First-principles data

HSE06 + spin-orbit coupling run on CdGe₂MgP₄ (I4̄), mobile electrons finished: thermoelectric power at 300 K and a carrier density of 1e+18 cm⁻³ = -501 μV K⁻¹, thermoelectric power at 300 K and a carrier density of 1e+19 cm⁻³ = -312 μV K⁻¹, thermoelectric power at 300 K and a carrier density of 1e+20 cm⁻³ = -149 μV K⁻¹, thermoelectric power at 300 K and a carrier density of 1e+21 cm⁻³ = -57 μV K⁻¹
HSE06 + spin-orbit coupling run on WSb2O6 (P-1), holes finished: thermoelectric power at 300 K and a carrier density of 1e+18 cm⁻³ = 602 μV K⁻¹, thermoelectric power at 300 K and a carrier density of 1e+19 cm⁻³ = 405 μV K⁻¹, thermoelectric power at 300 K and a carrier density of 1e+20 cm⁻³ = 213 μV K⁻¹, thermoelectric power at 300 K and a carrier density of 1e+21 cm⁻³ = 67 μV K⁻¹
HSE06 + spin-orbit coupling run on In3AsTeSe2 (Cm), holes finished: thermoelectric power at 300 K and a carrier density of 1e+18 cm⁻³ = 500 μV K⁻¹, thermoelectric power at 300 K and a carrier density of 1e+19 cm⁻³ = 308 μV K⁻¹, thermoelectric power at 300 K and a carrier density of 1e+20 cm⁻³ = 147 μV K⁻¹, thermoelectric power at 300 K and a carrier density of 1e+21 cm⁻³ = 27 μV K⁻¹
r2SCAN + spin-orbit coupling run on Ba₂BiO₄ (P1), p-type conduction (remark: The undoped crystal's own electrons and holes change the coefficient by 10 μV/K or more up to 10¹⁹ per cm³ at 300 K, up to 10²⁰ at 600 K and up to 10²⁰ at 900 K, and the second set's often at heavier doping and lower temperature too. Those values, of which some even have their sign reversed, hang on the gap, and on giving electrons and holes the same relaxation time. r2SCAN usually makes a gap too narrow. HSE06 gives these bands a gap of 0.59 eV) finished: thermoelectric power at 300 K and a carrier density of 1e+18 cm⁻³ = 118 μV K⁻¹, thermoelectric power at 300 K and a carrier density of 1e+19 cm⁻³ = 333 μV K⁻¹, thermoelectric power at 300 K and a carrier density of 1e+20 cm⁻³ = 153 μV K⁻¹, thermoelectric power at 300 K and a carrier density of 1e+21 cm⁻³ = 21 μV K⁻¹
HSE06 + spin-orbit coupling run on MgO₃Sn₂ (Pnma), mobile electrons finished: thermoelectric power at 300 K and a carrier density of 1e+18 cm⁻³ = -436 μV K⁻¹, thermoelectric power at 300 K and a carrier density of 1e+19 cm⁻³ = -243 μV K⁻¹, thermoelectric power at 300 K and a carrier density of 1e+20 cm⁻³ = -89 μV K⁻¹, thermoelectric power at 300 K and a carrier density of 1e+21 cm⁻³ = -45 μV K⁻¹
r2SCAN + spin-orbit coupling run on AuLaO (P4/nmm), p-type conduction (remark: The undoped crystal's own electrons and holes change the coefficient by 10 μV/K or more up to 10¹⁹ per cm³ at 600 K and up to 10²⁰ at 900 K, and the second set's often at heavier doping and lower temperature too. Those values, of which some even have their sign reversed, hang on the gap, and on giving electrons and holes the same relaxation time. r2SCAN usually makes a gap too narrow. HSE06 gives these bands a gap of 0.34 eV) finished: thermoelectric power at 300 K and a carrier density of 1e+18 cm⁻³ = 511 μV K⁻¹, thermoelectric power at 300 K and a carrier density of 1e+19 cm⁻³ = 314 μV K⁻¹, thermoelectric power at 300 K and a carrier density of 1e+20 cm⁻³ = 132 μV K⁻¹, thermoelectric power at 300 K and a carrier density of 1e+21 cm⁻³ = 70 μV K⁻¹
HSE06 + spin-orbit coupling run on Ag₃S₈SnY₃ (R3̄m), p-type conduction finished: thermoelectric power at 300 K and a carrier density of 1e+18 cm⁻³ = 590 μV K⁻¹, thermoelectric power at 300 K and a carrier density of 1e+19 cm⁻³ = 393 μV K⁻¹, thermoelectric power at 300 K and a carrier density of 1e+20 cm⁻³ = 207 μV K⁻¹, thermoelectric power at 300 K and a carrier density of 1e+21 cm⁻³ = 37 μV K⁻¹
HSE06 + spin-orbit coupling run on Ge₂IrY (Immm), p-type conduction finished: thermoelectric power at 300 K and a carrier density of 1e+18 cm⁻³ = -6 μV K⁻¹, thermoelectric power at 300 K and a carrier density of 1e+19 cm⁻³ = -6 μV K⁻¹, thermoelectric power at 300 K and a carrier density of 1e+20 cm⁻³ = -6 μV K⁻¹, thermoelectric power at 300 K and a carrier density of 1e+21 cm⁻³ = -8 μV K⁻¹
r2SCAN + spin-orbit coupling run on Ag₄Bi₂O₅ (Pnna), mobile electrons finished: thermoelectric power at 300 K and a carrier density of 1e+18 cm⁻³ = -609 μV K⁻¹, thermoelectric power at 300 K and a carrier density of 1e+19 cm⁻³ = -411 μV K⁻¹, thermoelectric power at 300 K and a carrier density of 1e+20 cm⁻³ = -215 μV K⁻¹, thermoelectric power at 300 K and a carrier density of 1e+21 cm⁻³ = -57 μV K⁻¹
r2SCAN + spin-orbit coupling run on ordered Hg₀.₂₅Zn₀.₇₅S (Pmn2₁), mobile electrons finished: thermoelectric power at 300 K and a carrier density of 1e+18 cm⁻³ = -274 μV K⁻¹, thermoelectric power at 300 K and a carrier density of 1e+19 cm⁻³ = -108 μV K⁻¹, thermoelectric power at 300 K and a carrier density of 1e+20 cm⁻³ = -29 μV K⁻¹
HSE06 + spin-orbit coupling run on As₂Ba₂Ge (P2₁/c), p-type conduction finished: thermoelectric power at 300 K and a carrier density of 1e+18 cm⁻³ = 474 μV K⁻¹, thermoelectric power at 300 K and a carrier density of 1e+19 cm⁻³ = 282 μV K⁻¹, thermoelectric power at 300 K and a carrier density of 1e+20 cm⁻³ = 127 μV K⁻¹, thermoelectric power at 300 K and a carrier density of 1e+21 cm⁻³ = 56 μV K⁻¹
r2SCAN + spin-orbit coupling run on Ba₃Se₇Th (Imm2), p-type conduction (remark: The undoped crystal's own electrons and holes change the coefficient by 10 μV/K or more up to 10¹⁹ per cm³ at 900 K, and the second set's often at heavier doping and lower temperature too. Those values hang on the gap, and on giving electrons and holes the same relaxation time. r2SCAN usually makes a gap too narrow. HSE06 gives these bands a gap of 1.72 eV) finished: thermoelectric power at 300 K and a carrier density of 1e+18 cm⁻³ = 598 μV K⁻¹, thermoelectric power at 300 K and a carrier density of 1e+19 cm⁻³ = 402 μV K⁻¹, thermoelectric power at 300 K and a carrier density of 1e+20 cm⁻³ = 226 μV K⁻¹, thermoelectric power at 300 K and a carrier density of 1e+21 cm⁻³ = 84 μV K⁻¹
HSE06 + spin-orbit coupling run on BaAu2F12 (P-4m2), electrons finished: thermoelectric power at 300 K and a carrier density of 1e+18 cm⁻³ = -634 μV K⁻¹, thermoelectric power at 300 K and a carrier density of 1e+19 cm⁻³ = -436 μV K⁻¹, thermoelectric power at 300 K and a carrier density of 1e+20 cm⁻³ = -247 μV K⁻¹, thermoelectric power at 300 K and a carrier density of 1e+21 cm⁻³ = -93 μV K⁻¹
HSE06 + spin-orbit coupling run on CuK₂Se₄Ta (Fddd), p-type conduction finished: thermoelectric power at 300 K and a carrier density of 1e+18 cm⁻³ = 637 μV K⁻¹, thermoelectric power at 300 K and a carrier density of 1e+19 cm⁻³ = 439 μV K⁻¹, thermoelectric power at 300 K and a carrier density of 1e+20 cm⁻³ = 241 μV K⁻¹, thermoelectric power at 300 K and a carrier density of 1e+21 cm⁻³ = 83 μV K⁻¹
r2SCAN + spin-orbit coupling run on Ca2Ta2O7 (Cmc21), holes finished: thermoelectric power at 300 K and a carrier density of 1e+18 cm⁻³ = 684 μV K⁻¹, thermoelectric power at 300 K and a carrier density of 1e+19 cm⁻³ = 486 μV K⁻¹, thermoelectric power at 300 K and a carrier density of 1e+20 cm⁻³ = 291 μV K⁻¹, thermoelectric power at 300 K and a carrier density of 1e+21 cm⁻³ = 110 μV K⁻¹
r2SCAN + spin-orbit coupling run on KPb2Br5 (I4/mcm), holes finished: thermoelectric power at 300 K and a carrier density of 1e+18 cm⁻³ = 714 μV K⁻¹, thermoelectric power at 300 K and a carrier density of 1e+19 cm⁻³ = 516 μV K⁻¹, thermoelectric power at 300 K and a carrier density of 1e+20 cm⁻³ = 320 μV K⁻¹, thermoelectric power at 300 K and a carrier density of 1e+21 cm⁻³ = 134 μV K⁻¹
r2SCAN + spin-orbit coupling run on O₂Pr₂Te (I4/mmm), mobile electrons finished: thermoelectric power at 300 K and a carrier density of 1e+18 cm⁻³ = -722 μV K⁻¹, thermoelectric power at 300 K and a carrier density of 1e+19 cm⁻³ = -524 μV K⁻¹, thermoelectric power at 300 K and a carrier density of 1e+20 cm⁻³ = -326 μV K⁻¹, thermoelectric power at 300 K and a carrier density of 1e+21 cm⁻³ = -128 μV K⁻¹
r2SCAN + spin-orbit coupling run on CdTe, mobile electrons finished: thermoelectric power at 300 K and a carrier density of 1e+18 cm⁻³ = -193 μV K⁻¹, thermoelectric power at 300 K and a carrier density of 1e+19 cm⁻³ = -63 μV K⁻¹
HSE06 + spin-orbit coupling run on O₃S (P2₁/c), p-type conduction finished: thermoelectric power at 300 K and a carrier density of 1e+18 cm⁻³ = 682 μV K⁻¹, thermoelectric power at 300 K and a carrier density of 1e+19 cm⁻³ = 484 μV K⁻¹, thermoelectric power at 300 K and a carrier density of 1e+20 cm⁻³ = 290 μV K⁻¹, thermoelectric power at 300 K and a carrier density of 1e+21 cm⁻³ = 119 μV K⁻¹
HSE06 + spin-orbit coupling run on O₁₆Sn₇Ti (Immm), mobile electrons finished: thermoelectric power at 300 K and a carrier density of 1e+18 cm⁻³ = -328 μV K⁻¹, thermoelectric power at 300 K and a carrier density of 1e+19 cm⁻³ = -146 μV K⁻¹, thermoelectric power at 300 K and a carrier density of 1e+20 cm⁻³ = -49 μV K⁻¹
HSE06 + spin-orbit coupling run on O₄SnTi (Cm), mobile electrons finished: thermoelectric power at 300 K and a carrier density of 1e+18 cm⁻³ = -518 μV K⁻¹, thermoelectric power at 300 K and a carrier density of 1e+19 cm⁻³ = -322 μV K⁻¹, thermoelectric power at 300 K and a carrier density of 1e+20 cm⁻³ = -146 μV K⁻¹, thermoelectric power at 300 K and a carrier density of 1e+21 cm⁻³ = -47 μV K⁻¹
HSE06 + spin-orbit coupling run on O₄PbZr (I4₁/a), mobile electrons finished: thermoelectric power at 300 K and a carrier density of 1e+18 cm⁻³ = -387 μV K⁻¹, thermoelectric power at 300 K and a carrier density of 1e+19 cm⁻³ = -199 μV K⁻¹, thermoelectric power at 300 K and a carrier density of 1e+20 cm⁻³ = -62 μV K⁻¹
r2SCAN + spin-orbit coupling run on Na₃O₃SV (R3c), mobile electrons (remark: The electrons are so heavy that they may hop rather than move in bands, which the calculation assumes) finished: thermoelectric power at 300 K and a carrier density of 1e+18 cm⁻³ = -772 μV K⁻¹, thermoelectric power at 300 K and a carrier density of 1e+19 cm⁻³ = -574 μV K⁻¹, thermoelectric power at 300 K and a carrier density of 1e+20 cm⁻³ = -377 μV K⁻¹, thermoelectric power at 300 K and a carrier density of 1e+21 cm⁻³ = -190 μV K⁻¹
r2SCAN + spin-orbit coupling run on defect chalcopyrite ZnGa2S4 (I-4), holes finished: thermoelectric power at 300 K and a carrier density of 1e+18 cm⁻³ = 639 μV K⁻¹, thermoelectric power at 300 K and a carrier density of 1e+19 cm⁻³ = 442 μV K⁻¹, thermoelectric power at 300 K and a carrier density of 1e+20 cm⁻³ = 253 μV K⁻¹, thermoelectric power at 300 K and a carrier density of 1e+21 cm⁻³ = 99 μV K⁻¹
r2SCAN + spin-orbit coupling run on GaNi₂SbZr₂ (I4̄2d), mobile electrons (remark: The undoped crystal's own electrons and holes change the coefficient by 10 μV/K or more up to 10¹⁸ per cm³ at 600 K and up to 10¹⁹ at 900 K, and the second set's often at heavier doping and lower temperature too. Those values hang on the gap, and on giving electrons and holes the same relaxation time. HSE06 gives these bands a gap of 0.71 eV) finished: thermoelectric power at 300 K and a carrier density of 1e+18 cm⁻³ = -576 μV K⁻¹, thermoelectric power at 300 K and a carrier density of 1e+19 cm⁻³ = -379 μV K⁻¹, thermoelectric power at 300 K and a carrier density of 1e+20 cm⁻³ = -192 μV K⁻¹, thermoelectric power at 300 K and a carrier density of 1e+21 cm⁻³ = -51 μV K⁻¹
HSE06 + spin-orbit coupling run on As₄HfNi₃PdTiZr (Pm), mobile electrons finished: thermoelectric power at 300 K and a carrier density of 1e+18 cm⁻³ = -5 μV K⁻¹, thermoelectric power at 300 K and a carrier density of 1e+19 cm⁻³ = -5 μV K⁻¹, thermoelectric power at 300 K and a carrier density of 1e+20 cm⁻³ = -10 μV K⁻¹, thermoelectric power at 300 K and a carrier density of 1e+21 cm⁻³ = -46 μV K⁻¹
r2SCAN + spin-orbit coupling run on Li₆O₇Si₂ (P4̄2₁m), p-type conduction (remark: The holes are so heavy that they may hop rather than move in bands, which the calculation assumes) finished: thermoelectric power at 300 K and a carrier density of 1e+18 cm⁻³ = 787 μV K⁻¹, thermoelectric power at 300 K and a carrier density of 1e+19 cm⁻³ = 589 μV K⁻¹, thermoelectric power at 300 K and a carrier density of 1e+20 cm⁻³ = 391 μV K⁻¹, thermoelectric power at 300 K and a carrier density of 1e+21 cm⁻³ = 196 μV K⁻¹
HSE06 + spin-orbit coupling run on triclinic Na₄P₄O₁₂·4H₂O, mobile electrons finished: thermoelectric power at 300 K and a carrier density of 1e+18 cm⁻³ = -414 μV K⁻¹, thermoelectric power at 300 K and a carrier density of 1e+19 cm⁻³ = -222 μV K⁻¹, thermoelectric power at 300 K and a carrier density of 1e+20 cm⁻³ = -73 μV K⁻¹
r2SCAN + spin-orbit coupling run on GeInO₃ (P3̄1m), p-type conduction finished: thermoelectric power at 300 K and a carrier density of 1e+18 cm⁻³ = 572 μV K⁻¹, thermoelectric power at 300 K and a carrier density of 1e+19 cm⁻³ = 375 μV K⁻¹, thermoelectric power at 300 K and a carrier density of 1e+20 cm⁻³ = 190 μV K⁻¹, thermoelectric power at 300 K and a carrier density of 1e+21 cm⁻³ = 71 μV K⁻¹
r2SCAN + spin-orbit coupling run on Mg3Si4O10(OH)2 (P-1), electrons finished: thermoelectric power at 300 K and a carrier density of 1e+18 cm⁻³ = -403 μV K⁻¹, thermoelectric power at 300 K and a carrier density of 1e+19 cm⁻³ = -212 μV K⁻¹, thermoelectric power at 300 K and a carrier density of 1e+20 cm⁻³ = -67 μV K⁻¹
HSE06 + spin-orbit coupling run on SrYO(BO3) (Pnma), electrons finished: thermoelectric power at 300 K and a carrier density of 1e+18 cm⁻³ = -417 μV K⁻¹, thermoelectric power at 300 K and a carrier density of 1e+19 cm⁻³ = -225 μV K⁻¹, thermoelectric power at 300 K and a carrier density of 1e+20 cm⁻³ = -76 μV K⁻¹, thermoelectric power at 300 K and a carrier density of 1e+21 cm⁻³ = -28 μV K⁻¹
HSE06 + spin-orbit coupling run on AgBaLaSTe₂ (Cmcm), p-type conduction finished: thermoelectric power at 300 K and a carrier density of 1e+18 cm⁻³ = 484 μV K⁻¹, thermoelectric power at 300 K and a carrier density of 1e+19 cm⁻³ = 296 μV K⁻¹, thermoelectric power at 300 K and a carrier density of 1e+20 cm⁻³ = 138 μV K⁻¹, thermoelectric power at 300 K and a carrier density of 1e+21 cm⁻³ = 36 μV K⁻¹